{"compound": "C28H18N6", "space_group": "P-1, triclinic", "method": "r²SCAN+rVV10 shifted to the HSE06 gap", "energy at which direct absorption first reaches 10 per micrometre [eV]": 1.41, "optical absorption coefficient for vertical transitions at a wavelength of 589 nm [per μm]": 38}